First-principles data

When a neutral fluorine interstitial defect in ordered AlP0.5Sb0.5 (space group R3m) (28-atom supercell, elemental reference states) is calculated with r2SCAN+D4, the defect formation energy is -3.40 eV.
We ran SCAN on neutral antisite ruthenium on the iridium sublattice (site 1 of 2) in RuIr3O8 (space group Cmmm) (24-atom supercell, elemental reference states) (remark: doubtful: it includes the strain energy of another functional's geometry) and found that its defect formation energy is -0.90 eV.
We ran PBE+D3(BJ) on the neutral sulfur self-interstitial in ordered InSe0.5S0.5 (space group P-6m2) (32-atom supercell, elemental reference states) and found that its defect formation energy is -0.18 eV.
When a neutral Cd vacancy in spinel CdIn2O4 (space group Fd-3m) (28-atom cell, from the pure elements) is calculated with GGA-PBEsol, the defect formation energy is 5.85 eV.
When neutral antisite silicon on the germanium sublattice in ordered Ge0.5Si0.5O2 (space group P21) (24-atom supercell, elemental reference states) is calculated with GGA-PBEsol, the defect formation energy is -3.53 eV.
When a neutral F interstitial in θ-Al2O3 (space group C2/m) (30-atom cell, Al-rich) is calculated with GGA-PBE, the defect formation energy is 1.12 eV.
When a neutral scandium vacancy defect in CsScCl3 (space group P63/mmc) (30-atom supercell, elemental reference states) is calculated with GGA-PBE, the defect formation energy is -0.70 eV.
When neutral antisite zirconium on the hafnium sublattice in a sheet of Hf2ZrS4Te2 (36-atom supercell, elemental reference states) is calculated with GGA-PBE (remark: doubtful: it includes the strain energy of another functional's geometry), the defect formation energy is -0.07 eV.
We ran r2SCAN meta-GGA on a neutral carbon vacancy defect in LaB4C2 (space group Amm2) (28-atom supercell, elemental reference states) (remark: doubtful: it includes the strain energy of another functional's geometry) and found that its defect formation energy is -0.15 eV.
We ran PET-OMat-S (machine-learned potential) on a neutral Sn-on-Ge antisite (site 2 of 5) in Ge5SnN8 (space group Pm) (28-atom cell, from the pure elements) and found that its defect formation energy is 1.42 eV.
When a neutral indium vacancy defect in 3R-AgInO2 (28-atom supercell, elemental reference states) is calculated with SevenNet-l3i5 (machine-learned potential), the defect formation energy is 6.25 eV.
When a neutral zinc vacancy defect in ordered Mg0.6Zn0.4O (space group R-3m) (40-atom supercell, elemental reference states) is calculated with GGA-PBEsol, the defect formation energy is 4.87 eV.
We ran MACE-MPA-0 (machine-learned potential) on neutral antisite niobium on the aluminum sublattice in Nb2CuAl (space group Pmmm) (32-atom supercell, elemental reference states) and found that its defect formation energy is 1.39 eV.
We ran r2SCAN meta-GGA on a neutral Ag vacancy in silver subfluoride (Ag2F) (space group P-3m1) (27-atom cell, F-rich) and found that its defect formation energy is -0.57 eV.
We ran WC on a neutral nitrogen vacancy defect (site 9 of 16) in Si2GeN4 (space group P1) (28-atom supercell, elemental reference states) (remark: doubtful: it includes the strain energy of another functional's geometry) and found that its defect formation energy is 4.21 eV.
When neutral antisite cadmium on the gold sublattice in Li2AuCd (space group Fm-3m) (32-atom supercell, elemental reference states) is calculated with LAK, the defect formation energy is 0.87 eV.